According to r²SCAN molecular dynamics, one impact of a neutral 36 eV Ar atom on (0001) face of graphite (incident along the normal, aimed at a point 0.1 Å from the highest C atom, on a line that passes 0.10 Å from C at the top and 1.36 Å from C at the top, slab at 0 K, depths below the host's highest atom, negative above it) (remark: one trajectory, not a mean) has a distance from the projectile to its nearest atom (at 1 fs) of 3.42 Å, a distance from the projectile to its nearest atom (at 5.9 fs) of 2.77 Å, a distance from the projectile to its nearest atom (at 10.9 fs) of 2.14 Å, a distance from the projectile to its nearest atom (at 16.2 fs) of 1.59 Å, a distance from the projectile to its nearest atom (at 21.7 fs) of 1.37 Å and a distance from the projectile to its nearest atom (at 24.6 fs) of 1.47 Å.

According to r²SCAN molecular dynamics, one impact of a neutral 4 eV Xe atom on bare Pt(111) slab (incidence angle 45° from the surface normal, impact parameters 0.88 and 1.29 Å to two top-layer Pt atoms, slab at 0 K, depth measured from the topmost host atom, positive inward) (remark: one trajectory, not a mean) has a distance from the projectile to its nearest atom (at 1.3 fs) of 4.44 Å, a distance from the projectile to its nearest atom (at 27.2 fs) of 3.94 Å, a distance from the projectile to its nearest atom (at 53.6 fs) of 3.46 Å, a distance from the projectile to its nearest atom (at 80.2 fs) of 3.05 Å, a distance from the projectile to its nearest atom (at 107.6 fs) of 2.76 Å and a distance from the projectile to its nearest atom (at 137.2 fs) of 2.37 Å.

At the r²SCAN molecular dynamics level, one impact of a neutral 50 eV Ar atom on a-SiO₂ surface at a free OH coverage of 1.4 per nm² (incident at 30° from the normal, on a line that passes 1.84 Å from O 1.0 Å below the top and 1.53 Å from O 2.8 Å below the top, slab at 0 K, depths below the host's highest atom, negative above it) (remark: one trajectory, not a mean; a learned potential made the glass) shows a distance from the projectile to its nearest atom (at 130.6 fs) of 3.57 Å.

At the r²SCAN molecular dynamics level, one impact of a neutral 25 eV Ar atom on Cl/Si(100) at a coverage of 10.2 atoms/nm² (starting from the clean p(2×2) buckled-dimer surface) (incident along the normal, aimed at a point 0.1 Å from the highest Si atom, on a line that passes 1.85 Å from Cl 1.0 Å above the top and 0.10 Å from Si at the top, slab at 0 K, depths below the host's highest atom, negative above it) (remark: one trajectory, not a mean) shows a distance from the projectile to its nearest atom (at 1.2 fs) of 3.67 Å, a distance from the projectile to its nearest atom (at 7.1 fs) of 3.12 Å, a distance from the projectile to its nearest atom (at 13.1 fs) of 2.64 Å, a distance from the projectile to its nearest atom (at 19.2 fs) of 2.26 Å, a distance from the projectile to its nearest atom (at 26.5 fs) of 1.69 Å and a distance from the projectile to its nearest atom (at 30.4 fs) of 1.59 Å.

At the r²SCAN molecular dynamics level, one impact of a neutral 15 eV He atom on bare W(100) slab (0° off-normal, 0 K slab, initial line of flight 0.81 Å from W in the top layer and 1.67 Å from W at z = 1.5 Å, depth z positive into the slab from the outermost host atom) (remark: one trajectory, not a mean) shows a distance from the projectile to its nearest atom (at 0.5 fs) of 3.52 Å, a distance from the projectile to its nearest atom (at 2.9 fs) of 2.89 Å, a distance from the projectile to its nearest atom (at 5.3 fs) of 2.27 Å, a distance from the projectile to its nearest atom (at 7.8 fs) of 1.68 Å, a distance from the projectile to its nearest atom (at 10.6 fs) of 1.23 Å and a distance from the projectile to its nearest atom (at 11.1 fs) of 1.21 Å.

At the r²SCAN molecular dynamics level, one impact of a neutral 15 eV Ar atom on bare monoclinic HfO2(-111) (incident along the normal, aimed at a point 0.1 Å from the middle of the widest gap between the top atoms, on a line that passes 0.30 Å from O 2.0 Å below the top and 1.78 Å from Hf 1.5 Å below the top, slab at 0 K, depths below the host's highest atom, negative above it) (remark: one trajectory, not a mean) shows a distance from the projectile to its nearest atom (at 50.9 fs) of 1.97 Å, a distance from the projectile to its nearest atom (at 69.4 fs) of 2.31 Å, a distance from the projectile to its nearest atom (at 82 fs) of 2.42 Å, a distance from the projectile to its nearest atom (at 93.4 fs) of 2.74 Å, a distance from the projectile to its nearest atom (at 104.3 fs) of 3.12 Å and a distance from the projectile to its nearest atom (at 115.1 fs) of 3.49 Å.